At the DFT (PBEsol) level, 4H-SiC (P63mc) (at 10 GPa) shows a lattice constant a of 3.034 Å, a lattice constant c of 9.929 Å, a density of 3.364 g/cm³, a mean distance to the nearest neighbour of 1.858 Å, a shortest distance from Si to its first shell of neighbours of 1.856 Å and a longest distance from Si to its first shell of neighbours of 1.867 Å. Experiment gives SiC (4H, P63mc) at ambient pressure a = 3.081, c = 10.085 Å. Experiment gives SiC (mixed 4H and 6H, P63mc) at ambient pressure a density of 3.21 g/cm³ (ceramic, sintered with 1.5 wt% C added, about 0.6 wt% O in powder). At the MACE-MPA-0 (machine-learned potential) level, CdSSeZn (No. 156) (at the lattice parameters of HgZnSSe) shows a lowest optical phonon at the zone centre (negative if imaginary) of 46.29 cm⁻¹.